Computed values

Task: estimate the HSE03 result for InZnZrHf in P4mm (lattice parameters set to HfTiZnIn values).
Answer: near-Fermi-level density of states (DOS, window half-width ≈ 0.2 eV) 0.740 states/eV per atom and average v$_{F}$ 3.299 10⁵ m/s

Q: What does hybrid DFT (HSE06) give for PtHfO$_{4}$ in I4$_{1}$md?
A: The average volume per atom is 11.7 A^3/atom.

Q: What does PET-OMAD-S (machine-learned potential) give for Cd3AsBr2Cl in Pm (on the lattice of Cd3SbBr2Cl)?
A: The softest optical mode frequency at q = 0 (negative if unstable) is 32.94 cm^-1.

Q: What does DFT (PBEsol) give for Cu$_{2}$BaGeS$_{4}$ in P3$_{1}$21 (+1.6% biaxial strain in (0001), no Poisson relaxation) (remark: doubtful)?
A: The one-third of the trace of the high-frequency dielectric tensor is 8.523 and the zero-frequency electronic refractive index (directional average) is 2.919.

Q: What does Stillinger-Weber (force field) give for ZnCd$_{5}$SSe$_{5}$ in R3 (remark: without LO-TO splitting)?
A: The highest-frequency Γ mode without LO–TO splitting is 354 cm^-1.

Task: estimate the DFT (PBEsol) result for NbVW in I4mm.
Answer: near-Fermi-level density of states (DOS, window half-width ≈ 0.2 eV) 1.040 states/eV per atom, average v$_{F}$ 4.543 10⁵ m/s, G$_{H}$ 40.58 GPa, Young's modulus (Voigt–Reuss–Hill average) 114.8 GPa, elastic stiffness coefficient c$_{11}$ 328.9 GPa and elastic stiffness coefficient c$_{12}$ 181.7 GPa

Q: What does PBE0 give for LaBa$_{2}$SbO$_{6}$ in Fm-3m?
A: The calculated band-gap energy is 6.63 eV.

Q: What does DFT (r2SCAN) give for Nb$_{2}$Ta$_{2}$Hf$_{4}$SiGe$_{3}$ in C2?
A: The mean nearest-neighbour (NN) distance of germanium for a coordination number of 9 is 2.779 Å and the mean nearest-neighbour (NN) distance of silicon for a coordination number of 9 is 2.763 Å.